hydrogen interstitial (H_i) in a-In-Ga-Zn-O with In:Ga:Zn = 2:1:1, 171-atom model no. 3 | HISS (remark: a learned potential made the glass; the activation energy is too high, to judge by measurements; the highest saddle's energy is only estimated) | Em (long-range, from the deepest site), q = +1 1.76 eV